DFT results

* Cu₂AgPt (space group No. 10): PBEsol average Pt-site bond length (12 nearest neighbors) 2.694 Å